DFT results

In0.1875Al0.3125Ga0.5As/In0.25Ga0.75As on GaAs(001)
functional: HSE06 + SOC
conduction band step from In₀.₁₈₇₅Al₀.₃₁₂₅Ga₀.₅As to In₀.₂₅Ga₀.₇₅As: -0.393 eV
valence band step from In₀.₂₅Ga₀.₇₅As to In₀.₁₈₇₅Al₀.₃₁₂₅Ga₀.₅As: -0.207 eV
computed bandgap of In₀.₁₈₇₅Al₀.₃₁₂₅Ga₀.₅As: 1.55 eV
computed bandgap of In₀.₂₅Ga₀.₇₅As: 0.950 eV

Zn0.375Cd0.625Se/Hg0.3125Zn0.5625Cd0.125S0.625Se0.1875Te0.1875 on InP(001)
functional: HSE06 + SOC
conduction band step from Zn₀.₃₇₅Cd₀.₆₂₅Se to Hg₀.₃₁₂₅Zn₀.₅₆₂₅Cd₀.₁₂₅S₀.₆₂₅Se₀.₁₈₇₅Te₀.₁₈₇₅: -0.163 eV
valence band step from Hg₀.₃₁₂₅Zn₀.₅₆₂₅Cd₀.₁₂₅S₀.₆₂₅Se₀.₁₈₇₅Te₀.₁₈₇₅ to Zn₀.₃₇₅Cd₀.₆₂₅Se: -0.190 eV
computed bandgap of Zn₀.₃₇₅Cd₀.₆₂₅Se: 1.62 eV
computed bandgap of Hg₀.₃₁₂₅Zn₀.₅₆₂₅Cd₀.₁₂₅S₀.₆₂₅Se₀.₁₈₇₅Te₀.₁₈₇₅: 1.27 eV

Si0.75Ge0.25/Si on Si0.75Ge0.25(001)
functional: HSE06 + SOC
conduction band step from Si₀.₇₅Ge₀.₂₅ to Si: -0.202 eV
valence band step from Si to Si₀.₇₅Ge₀.₂₅: 0.143 eV
computed bandgap of Si₀.₇₅Ge₀.₂₅: 1.02 eV
computed bandgap of Si: 0.961 eV
measured: the interface of Si with Si0.75Ge0.25: conduction band offset = 0 eV (in size, film, strained, on unstrained Si (y = 0), error 60 meV, in situ x-ray photoemission); the interface of Si0.75Ge0.25 with Si: valence band offset = 0.13 eV (Si0.75Ge0.25's edge is the higher)

InAlAs (In content 56.25%)/In₀.₆₈₇₅Ga₀.₃₁₂₅As₀.₅P₀.₅ heterojunction, coherently strained to (001)-oriented InP
functional: HSE06 + SOC
conduction band step from In₀.₅₆₂₅Al₀.₄₃₇₅As to In₀.₆₈₇₅Ga₀.₃₁₂₅As₀.₅P₀.₅: -0.302 eV
valence band step from In₀.₆₈₇₅Ga₀.₃₁₂₅As₀.₅P₀.₅ to In₀.₅₆₂₅Al₀.₄₃₇₅As: -0.0457 eV
computed bandgap of In₀.₅₆₂₅Al₀.₄₃₇₅As: 1.29 eV
computed bandgap of In₀.₆₈₇₅Ga₀.₃₁₂₅As₀.₅P₀.₅: 0.945 eV

InGaP (In content 12.5%)/InGaP (In content 50%) heterojunction, coherently strained to (001)-oriented In₀.₁₂₅Ga₀.₈₇₅P
functional: HSE06 + SOC
conduction band step from In₀.₁₂₅Ga₀.₈₇₅P to In₀.₅Ga₀.₅P: -0.0618 eV
valence band step from In₀.₅Ga₀.₅P to In₀.₁₂₅Ga₀.₈₇₅P: -0.146 eV
computed bandgap of In₀.₁₂₅Ga₀.₈₇₅P: 2.19 eV
computed bandgap of In₀.₅Ga₀.₅P: 1.98 eV

In0.5Ga0.5As/In0.25Ga0.75As on In0.5Ga0.5As(001)
functional: HSE06 + SOC
conduction band step from In₀.₅Ga₀.₅As to In₀.₂₅Ga₀.₇₅As: 0.0521 eV
valence band step from In₀.₂₅Ga₀.₇₅As to In₀.₅Ga₀.₅As: -0.0841 eV
computed bandgap of In₀.₅Ga₀.₅As: 0.681 eV
computed bandgap of In₀.₂₅Ga₀.₇₅As: 0.649 eV

InAlN (In content 6.25%)/AlGaN (Al content 81.25%) heterojunction, coherently strained to (0001)-oriented AlN
functional: HSE06 + SOC
conduction band step from In₀.₀₆₂₅Al₀.₉₃₇₅N to Al₀.₈₁₂₅Ga₀.₁₈₇₅N: 0.0923 eV
computed bandgap of In₀.₀₆₂₅Al₀.₉₃₇₅N: 4.97 eV
computed bandgap of Al₀.₈₁₂₅Ga₀.₁₈₇₅N: 5.18 eV

GaAs/In₀.₄₃₇₅Ga₀.₅₆₂₅As₀.₉₃₇₅P₀.₀₆₂₅ heterojunction, coherently strained to (001)-oriented GaAs
functional: HSE06 + SOC
conduction band step from GaAs to In₀.₄₃₇₅Ga₀.₅₆₂₅As₀.₉₃₇₅P₀.₀₆₂₅: -0.304 eV
valence band step from In₀.₄₃₇₅Ga₀.₅₆₂₅As₀.₉₃₇₅P₀.₀₆₂₅ to GaAs: -0.132 eV
computed bandgap of GaAs: 1.30 eV
computed bandgap of In₀.₄₃₇₅Ga₀.₅₆₂₅As₀.₉₃₇₅P₀.₀₆₂₅: 0.868 eV

GaAs/In₀.₃₁₂₅Al₀.₅₆₂₅Ga₀.₁₂₅As heterojunction, coherently strained to (001)-oriented GaAs
functional: HSE06 + SOC
conduction band step from GaAs to In₀.₃₁₂₅Al₀.₅₆₂₅Ga₀.₁₂₅As: 0.239 eV
valence band step from In₀.₃₁₂₅Al₀.₅₆₂₅Ga₀.₁₂₅As to GaAs: 0.180 eV
computed bandgap of GaAs: 1.30 eV
computed bandgap of In₀.₃₁₂₅Al₀.₅₆₂₅Ga₀.₁₂₅As: 1.72 eV

KTa₀.₂₅Nb₀.₇₅O₃/BaTiO₃ heterojunction, coherently strained to (001)-oriented KNbO₃
functional: a dielectric-dependent hybrid + SOC
remark: this method failed a lab check: barrier for electrons
conduction band step from KTa₀.₂₅Nb₀.₇₅O₃ to BaTiO₃: 0.356 eV

AlSb/AlAsSb (Sb content 75%) heterojunction, coherently strained to (001)-oriented GaSb
functional: HSE06 + SOC
conduction band step from AlSb to AlAs₀.₂₅Sb₀.₇₅: -0.183 eV
valence band step from AlAs₀.₂₅Sb₀.₇₅ to AlSb: 0.107 eV
computed bandgap of AlSb: 1.46 eV
computed bandgap of AlAs₀.₂₅Sb₀.₇₅: 1.38 eV

GaAs0.9375P0.0625/Al0.5625Ga0.4375As0.9375P0.0625 on GaAs(001)
functional: HSE06 + SOC
conduction band step from GaAs₀.₉₃₇₅P₀.₀₆₂₅ to Al₀.₅₆₂₅Ga₀.₄₃₇₅As₀.₉₃₇₅P₀.₀₆₂₅: 0.267 eV
valence band step from Al₀.₅₆₂₅Ga₀.₄₃₇₅As₀.₉₃₇₅P₀.₀₆₂₅ to GaAs₀.₉₃₇₅P₀.₀₆₂₅: 0.335 eV
computed bandgap of GaAs₀.₉₃₇₅P₀.₀₆₂₅: 1.35 eV
computed bandgap of Al₀.₅₆₂₅Ga₀.₄₃₇₅As₀.₉₃₇₅P₀.₀₆₂₅: 1.96 eV

InAsP (P content 62.5%)/InAlAs (In content 62.5%) heterojunction, coherently strained to (001)-oriented In₀.₆₂₅Al₀.₃₇₅As
functional: HSE06 + SOC
conduction band step from InAs₀.₃₇₅P₀.₆₂₅ to In₀.₆₂₅Al₀.₃₇₅As: 0.218 eV
valence band step from In₀.₆₂₅Al₀.₃₇₅As to InAs₀.₃₇₅P₀.₆₂₅: -0.0317 eV
computed bandgap of InAs₀.₃₇₅P₀.₆₂₅: 0.947 eV
computed bandgap of In₀.₆₂₅Al₀.₃₇₅As: 1.13 eV

Ge/SiGe (Ge content 28.125%) heterojunction, coherently strained to (001)-oriented Si₀.₃₇₅Ge₀.₆₂₅
functional: HSE06 + SOC
conduction band step from Ge to Si₀.₇₁₈₇₅Ge₀.₂₈₁₂₅: -0.479 eV
valence band step from Si₀.₇₁₈₇₅Ge₀.₂₈₁₂₅ to Ge: 0.588 eV
computed bandgap of Ge: 0.695 eV
computed bandgap of Si₀.₇₁₈₇₅Ge₀.₂₈₁₂₅: 0.804 eV

InGaP (In content 43.75%)/GaAsP (P content 25%) heterojunction, coherently strained to (001)-oriented GaAs
functional: HSE06 + SOC
conduction band step from In₀.₄₃₇₅Ga₀.₅₆₂₅P to GaAs₀.₇₅P₀.₂₅: -0.0585 eV
valence band step from GaAs₀.₇₅P₀.₂₅ to In₀.₄₃₇₅Ga₀.₅₆₂₅P: -0.390 eV
computed bandgap of In₀.₄₃₇₅Ga₀.₅₆₂₅P: 1.95 eV
computed bandgap of GaAs₀.₇₅P₀.₂₅: 1.51 eV

Si₀.₂₅Ge₀.₆₅₆₂₅Sn₀.₀₉₃₇₅/SiGe (Ge content 46.875%) heterojunction, coherently strained to (110)-oriented Ge
functional: HSE06 + SOC
conduction band step from Si₀.₂₅Ge₀.₆₅₆₂₅Sn₀.₀₉₃₇₅ to Si₀.₅₃₁₂₅Ge₀.₄₆₈₇₅: -0.144 eV
valence band step from Si₀.₅₃₁₂₅Ge₀.₄₆₈₇₅ to Si₀.₂₅Ge₀.₆₅₆₂₅Sn₀.₀₉₃₇₅: 0.318 eV
computed bandgap of Si₀.₂₅Ge₀.₆₅₆₂₅Sn₀.₀₉₃₇₅: 0.709 eV
computed bandgap of Si₀.₅₃₁₂₅Ge₀.₄₆₈₇₅: 0.884 eV